DFT results

* InGaZnO4 in a low-density amorphous state at 5.24 g/cm³, O atom (bonded to 1 In, 1 Ga and 1 Zn; 3.79 Å from the defect) at an O vacancy holding one H (charge -1; as H on metal; the missing O was bonded to 1 In, 1 Ga and 1 Zn; nearest metals Ga at 1.8 Å, Zn at 2.1 Å, In at 2.3 Å, Zn at 2.9 Å and Zn at 3.2 Å): HSE06 on r2SCAN geometries (remark: such values missed their lab check; a learned potential made the glass; it may ionize in a larger cell; metals trap two of the electrons, and in HSE06 such forms are almost never as stable as charge +1) ¹⁷O quadrupole coupling C_Q (eQV_zz/h) -3.40 MHz